Calculated properties

formula  case  method  remark  segregation energy from substitutional solution in bulk iridium (negative when the solute is bound) [eV]
Zn at the Ir Σ11 (113) symmetric tilt GB with [1-10] tilt axis (fcc)  substitutional at an Ir site 1.3 Å from the GB plane, one solute per 0.86 nm²  r2SCAN meta-GGA  this method missed its lab check  -0.25